{"compound": "beta-elemental tin(100) slab", "system": "film thickness 8.7 Å", "expt.": "Sn (I41/amd): mean surface energy = 0.685 J/m² (solid-vapour, at the melting point)", "method": "GGA-PBEsol", "surface energy [J/m2]": 0.5}